DFT results

Compound; Symmetry; Functional; Remark; ΔHf [eV/atom]
SrPdZnGa2; I-4m2; BEEF-vdW; doubtful: it includes the strain energy of another functional's geometry; -0.5
trigonal ZrGe2O6; #162; r2SCAN+rVV10; -; -2.5